We ran r²SCAN on a V_As centre in the near-interface region of Al2O3 on cation-terminated In0.5Ga0.5As(001) (4.9 Å into the In0.5Ga0.5As from interface 1, the upper cation-terminated (001) face of In0.5Ga0.5As against Al2O3, at a site bonded to 2 Ga + 2 In) (remark: one site in one model; one charge is only metastable; the defect moves or rebonds away from this site; the same calculation in HSE06 missed its lab check) and found that its thermodynamic charge-state transition energy (-1/-3) from the valence band top of In0.5Ga0.5As is 0.89 eV.